DFT results

compound	space group	theory	remark	result
trigonal Nb3Mn8Ir	P3m1	r2SCAN meta-GGA	-	B_0 109 GPa
CoNi3	P4/mmm	r2SCAN meta-GGA	-	elastic modulus c11 419 GPa; elastic modulus c12 85.1 GPa; elastic modulus c13 168 GPa; elastic modulus c33 317 GPa; elastic modulus c44 147 GPa; elastic modulus c66 41.7 GPa
orthorhombic Mn3Rh3Pt2	Cmmm	r2SCAN meta-GGA	-	magnetic moment per atom 0.00 μB/atom
tetragonal PdCuZn	I4mm	r2SCAN meta-GGA	-	hyperbolic spectral bandwidth Δ(ħω) 0.00 eV; avg. Im ε_inter for λ from 800 to 2500 nm 27
orthorhombic Y3Ga2Si3	Cmcm	r2SCAN meta-GGA	-	ratio of absorption cross-section to particle volume for a small sphere suspended in water at wavelengths of 400 to 700 nm 15 μm²/μm³; ratio of absorption cross-section to particle volume for a small sphere suspended in water at wavelengths of 700 to 1350 nm 5.4 μm²/μm³
triclinic TaP4S5Cl5	P-1	r2SCAN+rVV10	-	mean Bader charge on tantalum atoms 2.56 e; mean Bader charge on phosphorus atoms 0.82 e; mean Bader charge on sulfur atoms -0.62 e; mean Bader charge on chlorine atoms -0.55 e
orthorhombic TaNiRuPd	Pmmm	r2SCAN meta-GGA	metallic, and in good metals electrons carry most of the heat	bulk-to-shear modulus ratio 2.10; longitudinal sound velocity 5.55 km s⁻¹; transverse wave speed c_T 3.00 km s⁻¹; mean sound speed 3.35 km s⁻¹; Θ_D 414 K; minimum phonon thermal conductivity 1.1 W m⁻¹ K⁻¹
monoclinic Li2Ni3F8	C2/m	r2SCAN+U	-	formation energy per atom -2.54 eV per atom
orthorhombic Sc3CuSi2	Pnma	r2SCAN meta-GGA	-	magnetic moment per atom 0.00 μB/atom
rhombohedral Na2InPuBr6	R3	HSE06 hybrid DFT	-	calculated bandgap 2.71 eV
monoclinic Pd8Si2Sb	C2/m	r2SCAN meta-GGA	-	avg. Im ε_inter for λ from 800 to 2500 nm 27
Mg2AgSn	P4/mmm	r2SCAN meta-GGA	-	mean Bader charge on magnesium atoms 1.52 e; mean Bader charge on silver atoms -1.34 e; mean Bader charge on tin atoms -1.71 e
Ti2CoGa3	P63/mmc	r2SCAN meta-GGA	-	magnetic moment on the titanium atom 0.78 Bohr magnetons; magnetic moment on the cobalt atom 1.00 Bohr magnetons; magnetic moment on the gallium atom -0.04 Bohr magnetons
monoclinic BiSn3Se6	P2_1/m	r2SCAN+rVV10	-	calculated bandgap 0.00 eV
Pd2PtSe6	C2/m	r2SCAN+rVV10	-	volume per atom 22.3 Å³ per atom
rhombohedral Ta2V3Fe	R-3m	r2SCAN meta-GGA	-	ρ × λ (worst axis) 24.1 ×10⁻¹⁶ Ω m²